DFT results

[r2SCAN] LuGeTeO6 (P312): ρ_calc = 7.114 g/cc, nearest-neighbor distance averaged over all atoms = 1.965 Å, length of lattice vector a = 5.161 Å, c-axis length = 4.768 Å, mean Lu-site bond distance (CN = 6) = 2.264 Å
[PBEsol] EuNiSn3 (I4mm), +0.8% biaxial strain in the (001) plane: electronic density of states near the Fermi level (within about 0.2 eV) = 0.630 states/eV per atom, spin polarisation near the Fermi level = 44.23 %, maximum site-projected spin moment = 6.567 Bohr magnetons, energy difference ΔE with respect to the unstrained lattice = 1.012 meV/atom, average of the two in-plane principal stresses (tension taken as positive) = 0.894 GPa
[Stillinger-Weber (force field)] CdHgZn6Te8 (Cm): polycrystalline shear modulus in the Voigt-Reuss-Hill approximation = 19.51 GPa, Young's modulus (Voigt–Reuss–Hill average) = 51.77 GPa, Hill-averaged Poisson ratio = 0.327, polycrystalline P-wave velocity = 3.543 km s⁻¹, shear sound speed (polycrystalline) = 1.797 km s⁻¹, Debye temperature ΘD from the average sound velocity = 193.8 K
[r2SCAN] Ba3FeSn2O9 (P-3m1), -1.6% uniaxial strain along [11-20]: length of lattice vector a = 5.771 Å, c-axis length = 7.089 Å, ρ_calc = 6.981 g/cc, nearest-neighbor distance averaged over all atoms = 2.162 Å, minimum first-shell coordination distance d_min of Fe = 1.931 Å, maximum first-shell Fe–neighbour separation r_max = 2.052 Å
[non-SCC DFTB+LJ (tight binding)] C28H16N2 (C2/c), at 6 GPa: calculated minimum direct energy gap = 1.754 eV
[LDA] Pb3SnSe3Te (Amm2) (remark: doubtful: it includes the strain energy of another functional's geometry): formation energy per atom = -0.42 eV/atom
[PBEsol] K2LiAs (Cmcm): shear sound speed (polycrystalline) = 2.091 km s⁻¹, Debye temperature ΘD from the average sound velocity = 223.5 K
[HLE16] Lu8O8H7F (R3m): calculated minimum direct energy gap = 4.350 eV
[PBEsol] ZrTi2VC4 (C2/m), -1.2% biaxial strain in the (001) plane: energy difference ΔE with respect to the unstrained lattice = 5.727 meV/atom, average of the two in-plane principal stresses (tension taken as positive) = -7.324 GPa
[PBEsol] CdZn4S2Se3 (R3m), -2.4% biaxial strain in the (0001) plane: electron effective mass m* = 0.11 m₀
[HSE06] CdZnGeSe4 (I-4), -3% biaxial strain in the (001) plane (remark: doubtful): hole conductivity effective mass (directional harmonic mean) = 0.737 m₀
[HSE06+D3(BJ)] cyclododecasulfur (S), -3% biaxial strain in the (001) plane: calculated band gap = 3.03 eV [measured: unstrained S (native sulfur, Fddd): band gap = 2.6 eV (approximate)]
[HSE06+D3] GeClF3 (Cmc21), at 3 GPa: calculated band gap = 6.24 eV
[HSE06] Cd4MgHgSe4Te2 (Pmm2), at 3 GPa: V/N = 29.0 Å^3/atom
[PBEsol] Hg3Zn4Te7 (R3m), -3% biaxial strain in the (0001) plane: calculated band gap = 0.00 eV
[PBEsol] CrCdO2 (R-3m): formation energy per atom = -1.50 eV/atom
[MACE-MPA-0 (machine-learned potential)] TaCoCu2Al4 (P4/mmm) (remark: doubtful: it relaxed to a cell whose proportions differ from the given one's by over 8%): polycrystalline shear modulus in the Voigt-Reuss-Hill approximation = 40.93 GPa, Young's modulus (Voigt–Reuss–Hill average) = 112.6 GPa, elastic constant C11 = 204.3 GPa, elastic constant C12 = 127.5 GPa, elastic constant C13 = 141.0 GPa, elastic constant C33 = 152.4 GPa
[rVV10] C16H8N2 (P-1), at 2 GPa: calculated band gap = 1.18 eV
[AM05] ZrPd2In (P4/mmm) (remark: doubtful: it includes the strain energy of another functional's geometry): formation energy per atom = -0.62 eV/atom
[rVV10] MnVCl4I2 (C2/m): lowest ω_opt(Γ) (< 0 if imaginary) = 41.54 cm-1
[LAK] Ti2MoCu (Fm-3m): electronic density of states near the Fermi level (within about 0.2 eV) = 0.770 states/eV per atom, mean carrier speed at the Fermi energy = 3.602 10⁵ m/s
[sX-LDA] C2ZnN2 (I-42d), at 8 GPa: calculated minimum direct energy gap = 6.528 eV
[MACE-MPA-0 (machine-learned potential)] CoPdO3 (R3), R3 order with 62% unlike pairs: polycrystalline shear modulus in the Voigt-Reuss-Hill approximation = 47.64 GPa, Young's modulus (Voigt–Reuss–Hill average) = 130.0 GPa, highest Γ-point phonon frequency of the simulation cell = 524.2 cm-1, energy relative to the ordered R-3 structure = 18.88 meV/atom, Hill-averaged Poisson ratio = 0.365, polycrystalline P-wave velocity = 5.856 km s⁻¹
[HSE12] C6F4I2 (P21/c), at 1 GPa: calculated band gap = 4.40 eV